Simulation summary

A sheet of SnSSe (space group P3m1) (1 layer) was studied in DFT-LDA (remark: doubtful), where its electron affinity (EA) equals 5.58 eV.
Within DFT (PBE), a NaCaLaI6(11-20) slab (space group P312, No. 149) (7.9-Å-thick slab) is found to have an electron affinity (EA) of 3.87 eV.